Simulation summary

r²SCAN+rVV10 gives an unsupported 8-cation-layer Hf₀.₅Zr₀.₅O₂ (010) slab cleaved from the monoclinic P21/c phase (Hf and Zr in alternate planes, bare) (remark: not checked against measurements) a mid-film cation–anion polar displacement (in-plane magnitude) of 0.028 Å and a mid-film cation–anion polar displacement (out-of-plane magnitude) of 0.005 Å.
r²SCAN+rVV10 predicts that a t-ZrO₂ (112) slab in vacuum (P42/nmc, 8 cation layers) (indexed on a 3.6 × 3.6 × 5.2 Å cell, with 1 HCl taken up on each face per 37 Å² cell) (remark: not checked against measurements; it may have no barrier to the lower form; only metastable) has a mid-film cation–anion polar displacement (in-plane magnitude) of 0.036 Å and a mid-film cation–anion polar displacement (out-of-plane magnitude) of 0.001 Å.